At the DFT (PBEsol) level, Pt(111) under 3% of biaxial tension shows an εd (surface-layer Pt, EF = 0) of -2.20 eV.